Relaxed structures from a DFT study of a Si dangling bond (backed by two O and one Si) near the interface of SiO2 on Si(110)

They can include metastable forms and reference structures, such as a clean host or a free molecule. Learned potentials proposed many of the starting structures, and made any amorphous part.

A reaction's end (H7O73SSi152, net moment 1 μB), relaxed in r2SCAN:
233
Lattice="10.8886 0 0 0 11.5491 0 -0.1241 0.8352 31.0585" pbc="T T T"
Si 1.51 4.068 0.523
Si 1.525 0.296 0.607
Si 7.938 2.128 0.624
Si 7.964 6.058 0.637
Si 1.44 7.877 0.643
Si 2.853 6.008 0.697
Si 2.737 9.842 0.69
Si 6.627 0.188 0.832
Si 2.916 2.187 0.763
Si 6.686 4.105 0.842
Si 6.694 8.013 0.839
Si 8.076 9.912 0.798
Si 9.51 2.17 2.428
Si 0.028 4.088 2.424
Si 9.528 6.018 2.44
Si 0.023 0.271 2.478
Si 0.006 7.935 2.532
Si 9.548 9.882 2.613
Si 4.072 6.023 2.703
Si 3.999 9.862 2.681
Si 5.348 0.23 2.759
Si 4.06 2.191 2.783
Si 5.407 4.102 2.772
Si 5.391 7.975 2.761
Si 8.19 2.172 4.44
Si 8.197 6.022 4.445
Si 1.302 0.258 4.492
Si 1.294 4.105 4.46
Si 1.305 7.943 4.516
Si 8.189 9.877 4.547
Si 6.824 0.248 4.566
Si 2.642 2.184 4.607
Si 6.844 4.101 4.584
Si 2.66 6.022 4.558
Si 6.836 7.949 4.586
Si 2.644 9.874 4.567
Si -0.025 0.254 6.44
Si 9.507 2.175 6.404
Si 10.857 4.106 6.41
Si 9.505 6.03 6.414
Si 5.432 0.255 6.466
Si 4.066 2.182 6.479
Si 5.441 4.102 6.476
Si 4.067 6.022 6.454
Si -0.026 7.948 6.456
Si 5.434 7.949 6.479
Si 4.064 9.877 6.455
Si 9.515 9.877 6.479
Si 8.146 2.179 8.338
Si 1.346 4.105 8.337
Si 8.142 6.032 8.344
Si 1.354 0.254 8.361
Si 6.784 0.254 8.387
Si 2.71 2.182 8.392
Si 6.787 4.103 8.396
Si 2.714 6.026 8.377
Si 1.355 7.95 8.371
Si 6.78 7.954 8.408
Si 2.715 9.877 8.388
Si 8.142 9.877 8.388
Si 4.066 2.18 10.312
Si 9.515 2.178 10.258
Si -0.018 4.11 10.26
Si 5.428 4.105 10.315
Si 4.072 6.031 10.302
Si 9.511 6.036 10.262
Si -0.006 7.954 10.299
Si 5.43 7.957 10.338
Si 4.068 9.878 10.321
Si 9.52 9.875 10.297
Si -0.011 11.802 10.286
Si 5.426 11.804 10.307
Si 2.692 2.181 12.219
Si 8.152 2.178 12.181
Si 1.345 4.117 12.186
Si 6.797 4.109 12.226
Si 2.715 6.036 12.219
Si 8.154 6.038 12.189
Si 1.35 7.958 12.238
Si 8.168 9.878 12.222
Si 1.345 11.797 12.219
Si 6.799 11.794 12.213
Si 6.795 7.967 12.266
Si 2.713 9.881 12.251
Si 4.083 2.167 14.112
Si 9.54 2.178 14.076
Si -0.014 4.112 14.102
Si 5.427 4.097 14.145
Si 9.51 6.044 14.104
Si 4.097 6.054 14.129
Si -0.011 11.799 14.146
Si 5.433 11.806 14.128
Si -0.009 7.957 14.168
Si 5.434 7.978 14.209
Si 4.052 9.887 14.202
Si 9.513 9.873 14.154
Si 1.466 4.096 15.934
Si 2.773 2.154 16.046
Si 8.24 2.184 16.01
Si 6.812 4.076 16.046
Si 8.096 6.038 15.978
Si 2.726 6.052 16.024
Si 8.104 9.889 16.044
Si 6.818 11.843 16.024
Si 1.302 7.952 16.136
Si 2.668 9.88 16.141
Si 1.33 11.834 16.09
Si 6.728 7.971 16.196
Si 0.186 4.178 17.837
Si 9.517 5.928 17.806
Si 9.655 2.312 17.919
Si 5.464 11.789 17.933
Si 4.128 2.169 17.98
Si 5.482 4.086 17.997
Si 4.056 5.957 17.955
Si 10.691 7.96 17.995
Si 9.416 9.964 17.967
Si -0.022 11.803 18.041
Si 4.024 9.963 18.088
Si 5.29 7.923 18.156
O 8.61 2.746 19.125
O 8.594 5.503 19.117
H 3.24 2.159 19.182
O 1.024 4.307 19.267
O 3.144 5.884 19.323
O 8.49 10.116 19.328
O 6.365 11.679 19.304
O 6.384 4.105 19.39
O 0.913 11.585 19.388
O 3.235 10.333 19.504
O 6.021 7.683 19.634
Si 7.971 4.123 19.704
Si 1.928 5.289 20.191
Si 7.382 10.855 20.242
Si 0.363 7.909 20.255
Si 1.876 10.665 20.318
O 1.227 9.226 20.697
O 1.076 6.536 20.757
H 9.941 7.954 20.923
O 6.653 9.711 21.125
Si 6.028 8.217 21.157
O 8.323 4.111 21.258
O 7.966 11.974 21.257
O 2.473 4.46 21.451
O 2.058 11.476 21.702
O 4.541 8.326 21.812
H 10.512 11.555 21.831
O 6.842 7.21 22.155
S 10.148 10.347 22.281
O 3.151 2.102 22.427
O 4.939 4.049 22.371
Si 3.356 3.704 22.541
Si 8.74 4.628 22.712
Si 7.641 0.893 22.771
O 6.511 2.03 22.794
O 9.108 6.211 22.779
Si 2.11 0.983 22.939
O 10.02 3.808 23.243
O 0.696 1.7 23.335
Si 7.981 7.246 23.326
Si 6.064 3.456 23.389
Si 4.343 8.406 23.423
O 8.995 1.409 23.463
O 8.274 8.831 23.543
O 7.388 4.362 23.583
O 7.056 11.206 23.592
O 3.066 9.289 23.822
Si 10.224 2.348 23.919
O 4.093 6.905 24.003
O 2.918 4.081 24.062
O 5.686 9.054 24.079
H 0.19 10.087 24.241
Si 7.133 9.756 24.254
O 2.613 11.772 24.273
O 5.341 3.329 24.838
O 7.733 6.771 24.869
Si 2.324 10.283 24.876
O 0.754 9.971 25.029
Si 3.884 3.829 25.352
O 10.139 2.523 25.535
Si 3.572 6.716 25.534
O 1.97 6.947 25.612
O 7.503 9.972 25.809
O 10.232 7.109 25.891
O 9.03 4.836 26.122
O 3.982 5.258 26.107
Si 8.766 6.431 26.08
O 3.27 2.685 26.294
H 6.475 12.254 26.334
O 4.329 7.858 26.377
O 2.92 10.096 26.37
Si 9.469 3.403 26.727
Si 0.759 7.038 26.674
Si 6.701 10.912 26.873
Si 4.043 9.245 27.154
O 5.322 10.19 27.216
O 8.148 2.74 27.406
O 8.112 7.013 27.435
O 1.393 1.295 27.558
O 0.854 5.759 27.647
Si 2.659 2.279 27.72
O 0.975 8.296 27.651
O 10.492 3.56 27.975
O 7.501 10.986 28.27
O 9.897 12.046 28.354
O 2.184 3.633 28.481
O 9.669 9.443 28.503
O 3.744 1.476 28.617
Si 0.796 4.463 28.581
O 7.403 4.907 28.706
O 3.763 8.774 28.682
Si 0.576 12.111 28.739
Si 7.471 3.308 28.768
Si 7.404 6.507 28.786
Si 0.347 9.171 28.831
O 5.944 2.806 28.853
O 5.885 7.073 28.869
O 1.124 10.595 28.909
Si 8.954 10.842 28.899
Si 4.809 2.038 29.693
Si 4.739 7.914 29.654
O 8.318 2.869 30.092
O 0.558 4.853 30.137
O 8.286 6.954 30.085
O 0.721 1.323 30.164
O 0.474 8.488 30.292
O 3.79 6.899 30.483
O 8.888 10.904 30.51
O 5.516 0.867 30.555
O 5.508 8.946 30.633
H 3.557 10.683 30.61
O 4.013 3.025 30.699
H 5.611 4.994 30.763

A reaction's end (H7O73SSi152, net moment 1 μB), relaxed in r2SCAN:
233
Lattice="10.8886 0 0 0 11.5491 0 -0.1241 0.8352 31.0585" pbc="T T T"
Si 1.544 0.291 0.62
Si 7.946 2.125 0.625
Si 1.505 4.043 0.552
Si 7.964 6.057 0.633
Si 1.447 7.862 0.604
Si 2.847 5.985 0.702
Si 2.743 9.831 0.681
Si 6.626 0.191 0.832
Si 2.931 2.181 0.783
Si 6.692 4.1 0.839
Si 6.688 8.009 0.829
Si 8.069 9.913 0.789
Si 9.511 2.162 2.432
Si 0.023 4.081 2.44
Si 9.527 6.015 2.435
Si 0.025 0.264 2.477
Si 0.008 7.93 2.501
Si 9.546 9.876 2.602
Si 4.07 6.019 2.705
Si 4 9.855 2.677
Si 5.351 0.223 2.761
Si 4.073 2.188 2.797
Si 5.412 4.102 2.769
Si 5.392 7.971 2.758
Si 8.188 2.167 4.441
Si 8.199 6.021 4.443
Si 1.302 0.254 4.492
Si 1.295 4.103 4.468
Si 1.303 7.94 4.496
Si 8.192 9.872 4.543
Si 6.827 0.241 4.566
Si 2.642 2.181 4.611
Si 6.847 4.1 4.583
Si 2.659 6.021 4.559
Si 6.836 7.946 4.584
Si 2.643 9.87 4.562
Si -0.025 0.253 6.44
Si 9.507 2.174 6.404
Si 10.856 4.105 6.414
Si 9.505 6.03 6.412
Si -0.024 7.947 6.443
Si 5.432 0.252 6.464
Si 4.066 2.181 6.481
Si 5.441 4.101 6.474
Si 4.067 6.022 6.454
Si 5.434 7.948 6.478
Si 4.063 9.875 6.452
Si 9.516 9.874 6.476
Si 8.144 2.179 8.336
Si 1.345 4.106 8.34
Si 8.14 6.033 8.342
Si 1.352 0.254 8.363
Si 6.783 0.254 8.385
Si 2.709 2.182 8.393
Si 6.786 4.104 8.395
Si 2.713 6.028 8.376
Si 1.354 7.951 8.36
Si 6.78 7.955 8.408
Si 2.714 9.877 8.384
Si 8.142 9.878 8.386
Si 4.064 2.183 10.313
Si 9.513 2.181 10.257
Si -0.019 4.112 10.262
Si 5.425 4.108 10.315
Si 4.071 6.035 10.301
Si 9.509 6.038 10.26
Si -0.007 7.956 10.288
Si 5.429 7.961 10.338
Si 4.066 9.881 10.318
Si 9.518 9.878 10.296
Si -0.013 11.804 10.289
Si 5.424 11.806 10.302
Si 2.691 2.186 12.221
Si 8.148 2.183 12.178
Si 1.346 4.123 12.185
Si 6.793 4.113 12.227
Si 2.714 6.042 12.216
Si 8.149 6.041 12.187
Si 1.348 7.962 12.225
Si 2.711 9.885 12.248
Si 8.165 9.883 12.222
Si 1.342 11.802 12.226
Si 6.796 11.798 12.208
Si 6.791 7.971 12.269
Si 4.079 2.173 14.115
Si 9.539 2.189 14.069
Si -0.015 4.12 14.099
Si 4.093 6.058 14.129
Si 9.507 6.051 14.1
Si 5.429 11.811 14.122
Si 5.425 4.103 14.151
Si -0.012 7.963 14.152
Si 5.43 7.983 14.213
Si 4.046 9.891 14.201
Si 9.511 9.877 14.154
Si -0.016 11.806 14.155
Si 1.457 4.1 15.935
Si 2.767 2.159 16.05
Si 8.245 2.199 16.003
Si 8.097 6.049 15.979
Si 2.713 6.059 16.017
Si 8.101 9.893 16.045
Si 6.833 11.858 16.003
Si 6.807 4.089 16.056
Si 1.287 7.957 16.124
Si 2.654 9.886 16.135
Si 1.319 11.84 16.105
Si 6.72 7.978 16.205
Si 0.178 4.173 17.841
Si 9.515 5.93 17.812
Si 9.649 2.307 17.923
Si 5.481 11.81 17.901
Si 4.131 2.179 17.977
Si 5.466 4.108 18.01
Si 4.029 5.979 17.956
Si 10.675 7.964 17.998
Si 9.409 9.962 17.973
Si 4.026 10.005 18.066
Si -0.027 11.796 18.07
Si 5.261 7.946 18.161
O 8.575 2.749 19.1
O 8.571 5.51 19.106
H 3.249 2.148 19.182
O 1.02 4.29 19.27
O 3.092 5.931 19.31
O 8.49 10.086 19.348
O 6.375 11.678 19.276
O 6.366 4.122 19.405
O 0.885 11.547 19.423
O 3.286 10.482 19.467
Si 7.958 4.127 19.697
O 5.955 7.696 19.655
Si 1.9 5.298 20.188
Si 0.429 7.951 20.241
Si 7.371 10.855 20.23
Si 1.918 10.676 20.327
O 1.474 9.138 20.605
O 1.005 6.519 20.761
O 6.641 9.717 21.124
O 8.354 4.105 21.241
Si 5.973 8.241 21.173
O 8.002 11.954 21.232
O 2.48 4.502 21.449
H 9.658 9.585 21.502
O 2.149 11.472 21.706
O 4.495 8.406 21.838
O 6.754 7.207 22.174
O 3.141 2.136 22.394
O 4.947 4.066 22.351
S 10.225 10.443 22.368
Si 3.364 3.728 22.523
Si 7.662 0.896 22.737
O 6.509 2.022 22.712
Si 8.752 4.634 22.696
O 9.059 6.233 22.753
Si 2.119 1.002 22.913
H 10.787 9.449 23.067
O 10.051 3.851 23.244
O 0.696 1.695 23.32
Si 6.077 3.435 23.342
Si 7.909 7.23 23.33
Si 4.301 8.459 23.449
O 8.962 1.496 23.455
O 7.399 4.342 23.558
O 8.195 8.804 23.559
O 7.045 11.232 23.574
Si 10.233 2.369 23.896
O 3.005 9.308 23.886
O 4.056 6.942 23.995
O 2.935 4.095 24.052
O 5.629 9.122 24.121
Si 7.107 9.789 24.248
O 2.663 11.836 24.267
O 5.356 3.295 24.797
O 7.694 6.731 24.873
Si 2.384 10.385 24.931
O 0.779 10.224 25.066
Si 3.916 3.821 25.324
O 10.16 2.533 25.521
Si 3.558 6.697 25.522
O 1.945 6.868 25.631
H 0.44 9.717 25.809
O 7.497 10.021 25.8
O 10.216 7.088 25.878
O 9.019 4.825 26.123
O 4.028 5.252 26.076
Si 8.74 6.414 26.073
O 3.297 2.696 26.284
H 6.263 12.197 26.347
O 4.28 7.845 26.381
O 3.036 10.18 26.405
Si 9.478 3.394 26.715
Si 0.734 7.017 26.682
Si 6.672 10.9 26.893
Si 4.065 9.216 27.197
O 8.166 2.726 27.409
O 8.107 7.015 27.43
O 5.419 10.03 27.366
O 0.924 8.394 27.517
O 1.413 1.328 27.553
Si 2.676 2.317 27.711
O 0.806 5.847 27.774
O 10.508 3.579 27.954
O 7.533 11.099 28.239
O 2.195 3.684 28.448
O 9.929 12.09 28.364
O 9.673 9.495 28.483
O 3.749 1.51 28.618
Si 0.789 4.474 28.608
O 7.433 4.902 28.703
O 3.709 8.71 28.701
Si 0.608 12.142 28.739
Si 7.49 3.302 28.768
Si 7.403 6.501 28.784
Si 0.352 9.201 28.794
O 5.957 2.817 28.86
O 5.874 7.045 28.867
O 1.143 10.615 28.877
Si 8.966 10.899 28.893
Si 4.815 2.057 29.698
Si 4.726 7.874 29.662
O 8.333 2.86 30.094
O 8.282 6.963 30.078
O 0.762 1.338 30.167
O 0.543 4.794 30.174
O 0.518 8.469 30.221
O 3.798 6.847 30.5
O 8.887 10.922 30.502
O 5.511 0.877 30.555
O 5.491 8.922 30.628
H 3.564 10.688 30.6
O 4.015 3.04 30.705
H 5.623 4.983 30.756

A reaction's end (H7O73SSi152, net moment 1 μB), relaxed in r2SCAN:
233
Lattice="10.8886 0 0 0 11.5491 0 -0.1241 0.8352 31.0585" pbc="T T T"
Si 1.551 0.288 0.624
Si 7.947 2.121 0.628
Si 1.507 4.038 0.553
Si 7.967 6.058 0.629
Si 1.448 7.86 0.603
Si 2.845 5.981 0.706
Si 2.747 9.826 0.682
Si 6.625 0.189 0.832
Si 2.934 2.18 0.789
Si 6.696 4.099 0.835
Si 6.689 8.005 0.832
Si 8.068 9.911 0.784
Si 9.511 2.158 2.433
Si 0.022 4.077 2.438
Si 9.528 6.012 2.433
Si 0.025 0.259 2.475
Si 0.007 7.927 2.498
Si 9.545 9.873 2.597
Si 4.07 6.016 2.706
Si 4.001 9.851 2.679
Si 5.351 0.219 2.76
Si 4.077 2.187 2.799
Si 5.416 4.101 2.767
Si 5.392 7.967 2.759
Si 8.188 2.163 4.439
Si 8.199 6.018 4.44
Si 1.302 0.25 4.489
Si 1.294 4.098 4.465
Si 1.301 7.936 4.494
Si 8.192 9.867 4.539
Si 6.826 0.236 4.565
Si 2.641 2.178 4.609
Si 6.848 4.097 4.582
Si 2.657 6.017 4.558
Si 6.836 7.941 4.583
Si 2.642 9.866 4.562
Si -0.027 0.248 6.436
Si 9.505 2.168 6.402
Si 10.854 4.1 6.41
Si 9.504 6.026 6.409
Si -0.026 7.943 6.441
Si 5.429 0.247 6.461
Si 4.065 2.176 6.478
Si 5.439 4.097 6.47
Si 4.065 6.017 6.452
Si 5.431 7.944 6.475
Si 4.061 9.87 6.451
Si 9.515 9.87 6.471
Si 8.14 2.174 8.332
Si 1.343 4.1 8.334
Si 8.137 6.028 8.337
Si 1.351 0.249 8.358
Si 6.779 0.248 8.381
Si 2.707 2.177 8.389
Si 6.783 4.099 8.391
Si 2.711 6.022 8.372
Si 1.352 7.946 8.359
Si 6.777 7.95 8.404
Si 2.711 9.872 8.383
Si 8.139 9.873 8.38
Si 4.061 2.177 10.309
Si 9.509 2.174 10.25
Si -0.024 4.106 10.253
Si 5.422 4.102 10.31
Si 4.067 6.029 10.297
Si 9.505 6.032 10.253
Si -0.011 7.95 10.286
Si 5.425 7.955 10.334
Si 4.062 9.874 10.318
Si 9.515 9.871 10.288
Si -0.018 11.798 10.281
Si 5.42 11.8 10.299
Si 2.683 2.178 12.213
Si 8.144 2.175 12.171
Si 1.338 4.115 12.176
Si 6.791 4.106 12.221
Si 2.707 6.034 12.21
Si 8.147 6.036 12.179
Si 1.342 7.956 12.224
Si 2.704 9.879 12.247
Si 8.162 9.876 12.212
Si 1.335 11.794 12.217
Si 6.793 11.79 12.204
Si 6.788 7.965 12.262
Si 4.072 2.164 14.105
Si 9.53 2.179 14.064
Si -0.023 4.111 14.089
Si 5.416 4.093 14.138
Si 9.502 6.045 14.093
Si 4.088 6.05 14.119
Si 9.505 9.87 14.146
Si -0.021 11.798 14.145
Si 5.421 11.803 14.114
Si -0.015 7.957 14.155
Si 5.422 7.977 14.203
Si 4.041 9.886 14.2
Si 1.459 4.09 15.916
Si 2.77 2.151 16.044
Si 8.224 2.185 15.991
Si 6.792 4.077 16.043
Si 2.716 6.049 16.011
Si 8.074 6.037 15.959
Si 8.085 9.885 16.028
Si 6.809 11.844 16.004
Si 1.3 7.952 16.12
Si 2.662 9.887 16.145
Si 1.32 11.836 16.092
Si 6.705 7.972 16.196
Si 0.166 4.159 17.807
Si 9.505 5.919 17.773
Si 9.634 2.297 17.899
Si 9.41 9.944 17.938
Si 5.478 11.803 17.926
Si 4.128 2.175 17.98
Si 5.465 4.103 18.005
Si 4.026 5.97 17.955
Si 10.678 7.944 17.96
Si -0.043 11.79 18.039
Si 4.011 10.002 18.103
Si 5.253 7.942 18.161
O 8.578 2.746 19.088
O 8.579 5.508 19.084
H 3.236 2.153 19.178
O 1.009 4.271 19.233
O 3.085 5.907 19.305
O 8.499 10.074 19.313
O 6.408 11.693 19.279
O 6.373 4.122 19.395
O 0.863 11.555 19.399
O 3.242 10.444 19.508
O 5.969 7.692 19.644
Si 7.967 4.128 19.68
Si 1.876 5.278 20.164
Si 0.343 7.902 20.219
Si 7.413 10.852 20.217
Si 1.843 10.641 20.317
O 1.334 9.133 20.589
O 0.975 6.489 20.727
H 9.928 8.03 20.888
O 6.657 9.727 21.104
O 8.371 4.113 21.222
Si 6.002 8.25 21.156
O 8.047 11.943 21.229
O 2.437 4.468 21.427
O 1.969 11.405 21.74
O 4.531 8.406 21.837
O 6.802 7.231 22.154
O 3.087 2.077 22.322
O 4.903 4.025 22.305
S 10.202 10.354 22.446
Si 3.324 3.67 22.48
Si 7.659 0.905 22.714
O 6.507 2.029 22.653
Si 8.739 4.641 22.684
O 9.085 6.231 22.751
Si 2.058 0.977 22.911
H -0.039 9.433 23.174
O 0.67 1.713 23.335
Si 6.056 3.433 23.294
O 10.021 3.852 23.258
Si 7.963 7.265 23.3
Si 4.349 8.449 23.449
O 8.928 1.506 23.477
O 7.358 4.369 23.512
O 8.268 8.853 23.502
O 7.025 11.236 23.537
Si 10.205 2.373 23.91
O 3.081 9.331 23.895
O 2.909 4.019 24.017
O 4.063 6.933 23.978
O 5.699 9.073 24.123
Si 7.15 9.803 24.223
O 2.647 11.839 24.26
O 5.346 3.271 24.752
O 7.725 6.796 24.849
Si 2.454 10.389 24.956
O 0.874 10.147 25.185
Si 3.903 3.783 25.285
O 10.147 2.541 25.532
Si 3.546 6.673 25.496
O 1.935 6.857 25.606
O 7.566 10.054 25.763
O 10.219 7.088 25.894
O 4.004 5.218 26.028
H 0.635 9.672 25.987
O 8.986 4.836 26.108
Si 8.736 6.431 26.066
O 3.312 2.666 26.271
H 6.156 12.109 26.347
O 4.263 7.801 26.38
O 3.186 10.226 26.402
Si 9.464 3.413 26.714
Si 0.743 7.02 26.678
Si 6.696 10.855 26.882
Si 4.127 9.177 27.198
O 8.163 2.732 27.413
O 8.087 7.022 27.421
O 5.55 9.861 27.387
O 1.42 1.327 27.548
O 0.942 8.405 27.507
Si 2.685 2.313 27.7
O 0.833 5.865 27.785
O 10.503 3.612 27.944
O 7.561 11.136 28.209
O 2.2 3.685 28.424
O 9.946 12.1 28.375
O 9.686 9.503 28.476
O 3.755 1.511 28.616
Si 0.799 4.481 28.6
O 7.455 4.905 28.714
O 3.72 8.703 28.699
Si 0.624 12.144 28.74
Si 7.493 3.305 28.775
Si 7.405 6.503 28.784
Si 0.363 9.204 28.791
O 5.957 2.832 28.868
O 5.87 7.025 28.878
O 1.158 10.615 28.874
Si 8.978 10.909 28.886
Si 4.817 2.062 29.699
Si 4.727 7.865 29.668
O 8.335 2.852 30.098
O 8.285 6.976 30.074
O 0.784 1.34 30.167
O 0.556 4.787 30.17
O 0.526 8.467 30.215
O 3.794 6.841 30.503
O 8.879 10.918 30.494
O 5.514 0.88 30.552
O 5.492 8.914 30.632
H 3.568 10.683 30.602
O 4.012 3.041 30.705
H 5.625 4.979 30.755

A reaction's end (H7O73SSi152, net moment 1 μB), relaxed in r2SCAN:
233
Lattice="10.8886 0 0 0 11.5491 0 -0.1241 0.8352 31.0585" pbc="T T T"
Si 1.493 0.306 0.629
Si 7.917 2.144 0.648
Si 1.501 4.086 0.564
Si 2.847 6.029 0.709
Si 7.943 6.07 0.688
Si 1.422 7.888 0.669
Si 2.715 9.857 0.71
Si 6.611 0.2 0.848
Si 2.891 2.194 0.787
Si 8.057 9.921 0.831
Si 6.662 4.117 0.873
Si 6.673 8.028 0.876
Si 9.497 2.185 2.446
Si 0.006 0.284 2.505
Si 0.016 4.102 2.456
Si 9.516 6.031 2.474
Si -0.01 7.949 2.555
Si 9.535 9.897 2.637
Si 4.061 6.034 2.717
Si 3.983 9.874 2.699
Si 5.336 0.239 2.777
Si 4.043 2.196 2.803
Si 5.386 4.108 2.798
Si 5.373 7.987 2.792
Si 1.293 0.272 4.513
Si 8.181 2.185 4.459
Si 1.288 4.118 4.484
Si 8.185 6.034 4.473
Si 1.298 7.957 4.531
Si 6.817 0.261 4.582
Si 2.632 2.196 4.631
Si 6.835 4.112 4.603
Si 2.651 6.036 4.574
Si 6.827 7.963 4.609
Si 2.634 9.888 4.588
Si 8.179 9.89 4.569
Si 9.507 2.192 6.42
Si 10.854 4.122 6.431
Si 9.504 6.048 6.433
Si 5.431 0.273 6.484
Si 10.86 0.27 6.461
Si 4.067 2.201 6.494
Si 5.44 4.119 6.494
Si 4.068 6.041 6.464
Si 5.431 7.966 6.502
Si 10.86 7.964 6.469
Si 4.065 9.896 6.471
Si 9.515 9.894 6.494
Si 1.354 4.13 8.347
Si 1.362 0.278 8.371
Si 6.792 0.279 8.397
Si 2.715 2.205 8.406
Si 8.152 2.202 8.354
Si 6.797 4.128 8.403
Si 2.721 6.05 8.387
Si 8.147 6.056 8.362
Si 1.366 7.977 8.373
Si 6.789 7.98 8.423
Si 2.724 9.903 8.405
Si 8.148 9.902 8.403
Si 0.008 0.285 10.297
Si 5.443 0.289 10.318
Si 4.086 2.215 10.316
Si 9.538 2.211 10.265
Si -0.004 4.14 10.269
Si 5.443 4.136 10.319
Si 4.094 6.067 10.302
Si 9.534 6.072 10.267
Si 0.011 7.989 10.295
Si 4.093 9.914 10.327
Si 9.543 9.912 10.295
Si 5.446 7.991 10.354
Si 2.722 2.227 12.224
Si 8.186 2.222 12.192
Si 1.375 4.164 12.181
Si 6.832 4.155 12.213
Si 2.743 6.08 12.217
Si 8.183 6.084 12.194
Si 1.385 8.008 12.211
Si 8.195 9.924 12.218
Si 1.379 11.844 12.221
Si 6.832 11.845 12.213
Si 6.826 8.016 12.27
Si 2.746 9.925 12.259
Si 4.133 2.233 14.103
Si 9.59 2.237 14.082
Si 0.027 4.173 14.1
Si 5.471 4.161 14.126
Si 4.148 6.117 14.109
Si 9.561 6.108 14.094
Si 0.028 8.023 14.128
Si 9.558 9.941 14.139
Si 5.48 11.871 14.133
Si 5.474 8.043 14.216
Si 4.103 9.958 14.209
Si 0.039 11.86 14.154
Si 1.53 4.167 15.911
Si 2.841 2.23 16.045
Si 8.294 2.255 16.019
Si 6.879 4.146 16.005
Si 2.786 6.124 16.006
Si 8.146 6.116 15.969
Si 8.138 9.961 16.017
Si 6.859 11.921 16.031
Si 1.393 8.043 16.052
Si 1.392 11.915 16.087
Si 6.77 8.045 16.207
Si 2.75 9.972 16.164
Si 0.257 4.231 17.81
Si 9.601 5.984 17.761
Si 9.696 2.407 17.928
Si 5.564 4.166 17.939
Si 4.132 6.018 17.915
Si 10.765 8.047 17.861
Si 9.491 10.082 17.891
Si 4.196 2.264 17.977
Si 0.039 11.918 18.032
Si 5.524 11.878 17.955
Si 4.085 10.054 18.138
Si 5.345 7.991 18.177
H 3.319 2.281 19.189
O 8.716 2.862 19.192
O 8.726 5.616 19.156
O 6.472 4.234 19.332
O 1.079 4.359 19.256
O 3.282 5.844 19.322
O 8.545 10.182 19.304
O 6.45 11.808 19.335
O 0.941 11.694 19.402
O 3.279 10.463 19.549
Si 8.035 4.233 19.718
O 6.088 7.678 19.657
Si 0.658 7.973 20.019
Si 2.035 5.294 20.16
H 9.063 9.008 20.206
Si 7.421 10.923 20.245
H 9.039 6.97 20.337
Si 1.896 10.779 20.33
O 1.233 6.619 20.672
O 1.259 9.314 20.655
S 9.583 8.017 21.035
O 6.705 9.728 21.079
Si 6.07 8.234 21.171
O 8.269 4.291 21.294
O 8.115 11.898 21.326
O 2.493 4.496 21.469
O 4.59 8.335 21.828
O 1.975 11.489 21.766
O 6.901 7.251 22.195
O 3.113 2.105 22.428
O 4.945 3.994 22.378
Si 3.353 3.697 22.551
Si 7.696 0.839 22.816
O 6.605 2.021 22.77
Si 8.688 4.611 22.802
Si 2.082 0.995 22.986
O 9.104 6.171 22.992
O 9.936 3.71 23.247
O 0.696 1.706 23.431
Si 6.054 3.394 23.408
Si 7.984 7.278 23.432
Si 4.374 8.393 23.44
O 9.02 1.269 23.605
O 8.323 8.865 23.617
O 6.98 11.183 23.581
O 7.337 4.344 23.66
O 3.098 9.289 23.806
Si 10.2 2.293 23.994
O 4.08 6.897 24.01
O 2.913 4.085 24.068
O 5.723 9.001 24.116
Si 7.141 9.766 24.298
O 2.649 11.785 24.3
O 0.711 10.134 24.682
O 5.295 3.23 24.836
Si 2.315 10.284 24.822
H 0.246 9.319 24.883
O 7.689 6.83 24.971
Si 3.865 3.801 25.363
Si 3.575 6.704 25.548
O 10.122 2.544 25.596
O 1.966 6.937 25.647
O 7.504 10.023 25.843
O 10.24 7.146 25.908
O 4.001 5.242 26.099
Si 8.766 6.463 26.14
O 9.042 4.871 26.154
O 3.212 2.693 26.316
O 2.81 10.021 26.343
H 6.527 0.771 26.405
O 4.322 7.858 26.383
Si 0.759 7.019 26.721
Si 9.442 3.428 26.775
Si 6.674 10.952 26.898
Si 4.009 9.263 27.128
O 5.237 10.28 27.088
O 8.104 2.779 27.422
O 8.157 7.042 27.509
O 1.344 1.302 27.587
O 0.828 5.746 27.684
O 0.953 8.304 27.665
Si 2.617 2.278 27.75
O 10.449 3.571 28.034
O 7.433 10.925 28.32
O 9.838 12.034 28.369
O 2.15 3.629 28.516
O 9.643 9.436 28.512
O 3.715 1.479 28.632
Si 0.765 4.457 28.638
O 7.36 4.937 28.716
O 3.785 8.832 28.672
Si 7.426 3.338 28.791
Si 7.396 6.533 28.835
Si 0.518 12.117 28.765
O 5.901 2.829 28.859
O 5.885 7.122 28.879
Si 0.318 9.174 28.858
O 1.083 10.603 28.915
Si 8.907 10.822 28.926
Si 4.779 2.049 29.711
Si 4.731 7.954 29.666
O 8.279 2.893 30.105
O 8.274 6.959 30.135
O 0.665 1.324 30.189
O 0.535 4.868 30.18
O 0.459 8.489 30.309
O 3.757 6.94 30.467
O 8.867 10.885 30.533
O 5.505 0.883 30.561
H 3.526 10.699 30.62
O 3.981 3.033 30.713
O 5.492 8.971 30.661
H 5.595 5.017 30.786
